Computed values

RbCu₃O₄ (#123) | DFT (r2SCAN) | net magnetic moment 0.00 μB per atom
SrCaMgP2 (P3m1) | r2SCANh | volume 26.0 Å³ per atom
LiNbF6 (R-3) | DFT (r2SCAN) | volume 13.3 Å³ per atom
RbEuGdS₃ (#156) | DFT (PBE) | largest atomic moment 6.78 μB | magnetisation 0.00 T | lead of parallel spins over the best other order -15 meV per magnetic atom
RuI2F4 (C2/m) | r2SCAN+rVV10 | calculated least direct gap 1.06 eV
K₂CrCl₄ (#123), double counting: following, kelvin: 600 | PBEsol+DMFT at 600 K | magnetic ions' share of the states at the poorer edge of the gap by DMFT, taken as 0 if there is no gap or a wide band sets it 71 % | mean lasting moment of the Cr atoms by DMFT 4.0 μB
RhHg (#221) | DFT (r2SCAN) | volume 16.8 Å³ per atom
ZrPdAuZn (F-43m) | DFT (PBE) | shear modulus 14 GPa | Young's modulus 40 GPa
Tb₃W₂B₁₀ (#191) | DFT (PBE) | shear modulus 184.7 GPa | Young's modulus 433 GPa
Sr₃MnO₅ (#123) | r2SCAN+U | volume 13.9 Å³ per atom
Th4Pa3Re3 (P63mc) | DFT (r2SCAN) | net magnetic moment 0.00 μB per atom
Pr₂CoAlO₆ (#148) | DFT (r2SCAN) | density 7.16 g/cm³ | energy above competing phases -6 meV/atom